Al2 Br1 Cl1 S1 Se1 [Pm], m/n superlattice, m = 2, n = 2 by HSE06+D3 → ⟨d_NN⟩ for Cl 2.077 angstrom, ⟨d_NN⟩ for Br 2.231 angstrom